DFT results

compound, space group, system, theory, remark, result
gallium aluminum phosphide GaAl₃P₄, "P-43m, #215", "copper at the gallium position, ordered phase of the alloy", r²SCAN with HSE06 band edges, this method missed its lab check, highest stable charge state 1 e; lowest stable charge state -2 e
clean Mo(110), -, "band of the wag of H bonded to Mo and Si (the lower in wavenumber of 2 such; one mode per cell) at the reacting site before the step SiH2Cl* → SiH2* + Cl* (earlier: SiH2Cl2 dissociates at its bond to Cl), lateral cell size 1.1 nm²", DFT-PBEsol, such values missed their lab check in r2SCAN+rVV10, harmonic vibrational wavenumber ν̃ 362 cm^-1